DFT results

When KLa₂CuTeS₃ (Cmcm) (element: Cu) is calculated with PBEsol, harmonic, the DFT-PBEsol per-axis ⟨u²⟩^(1/2) of Cu at T = 298 K is 0.142 angstrom.